Crystal & Symmetry & Case & Method & Remark & Result \\
\hline
(10-11)-oriented trigonal Ta6CN2 surface & #162 & top layer Ta, then N, Ta and C & r2SCAN meta-GGA & - & work function 3.40 eV \\
kyanite-type Al2GeO5 & #2 & oxygen monovacancy, Wyckoff 2i, x = 0.25, y = 0.51, z = 0.73, growth conditions giving the defect its lowest formation energy & r2SCAN with HSE06 band edges & further charges may be stable & formation energy with Fermi level in mid gap 2.01 eV \\
monoclinic CsCdAsSe3 & #14 & cadmium-on-cesium antisite defect & r2SCAN+rVV10 with HSE06 band edges & - & zero phonon line (hole capture at charge 0) 1.59 eV; relaxation energy (hole capture at charge 0) 0.62 eV; mean phonon energy (hole capture at charge 0) 10 meV; lower bound on the Huang Rhys factor (hole capture at charge 0) 59.0; classical barrier to nonradiative capture (hole capture at charge 0) 0.39 eV; emission peak if radiative (hole capture at charge 0) 0.98 eV \\
(110)-oriented tetragonal Sr2ZnN2 surface & #139 & top layer Sr2ZnN2, then Sr2ZnN2 & r2SCAN meta-GGA & - & tensile surface stress averaged over directions 1.1 N/m \\
(010)-oriented orthorhombic Y4CS2 surface & #65 & top layer Y2C, then Y & r2SCAN meta-GGA & - & work function 2.62 eV \\
(100)-oriented monoclinic magnesium metavanadate surface & #15 & top layer O, then O, V and O, from the bulk band edges & r2SCAN meta-GGA & - & ionization potential 9.70 eV \\
BaCa2(CO3)2F2 & Cmcm & (100) surface, ending in half a plane of BaF2 over CaO, from the bulk band edges & r2SCAN meta-GGA & - & electron affinity 0.35 eV \\
trigonal ScAlTeO6 & #163 & zirconium incorporated on the scandium sublattice & HSE06 hybrid DFT & - & transition level above valence band (+1/-1) 4.17 eV; transition level below conduction band (+1/-1) 1.12 eV \\
(101)-oriented tetragonal BaPt2P surface & #141 & top layer half a layer of Pt, then Ba & r2SCAN+rVV10 & - & surface energy 1.03 J/m² \\
orthorhombic Pb15TiO17 & #25 & - & r2SCAN+rVV10 & - & layer step in vacuum level 0.40 eV; layer thickness between outermost nuclei 4.46 Å; layer spacing in the crystal 4.89 Å; shortest contact between layers 2.92 Å \\
(111)-oriented monoclinic Sr3Ir2C surface & #15 & top layer Sr, then Sr and Sr & r2SCAN meta-GGA & - & outer atoms move out from slab middle (Sr) -0.07 Å \\
bixbyite scandium(III) oxide & - & scandium monovacancy & HSE06 hybrid DFT & - & metastable transition level above valence band (0/-1) 2.01 eV; metastable transition level below conduction band (0/-1) 3.69 eV; metastable transition level above valence band (-1/-2) 1.84 eV; metastable transition level below conduction band (-1/-2) 3.85 eV; metastable transition level above valence band (-2/-3) 1.47 eV; metastable transition level below conduction band (-2/-3) 4.23 eV \\
L12 FeNi3 & #221 & dilute solid solution of palladium & r2SCAN meta-GGA & it replaces Ni; with a chemical potential of -0.16 eV for the replaced atom & heat of solution from its element 0.14 eV \\
TlRuO3 & R-3 & - & r2SCAN+rVV10 & - & sizes of spin moments (with spin-orbit coupling, Ru) 1.32 μB \\
(010)-oriented orthorhombic YDS surface & #62 & top layer Y, then 2 O & r2SCAN meta-GGA & - & surface energy 1.65 J/m² \\
magnesium scandium sulfide thiospinel & - & neodymium incorporated on the scandium sublattice, under the most favorable growth conditions for the defect & r2SCAN with HSE06 band edges & - & formation energy with Fermi level in mid gap 0.70 eV \\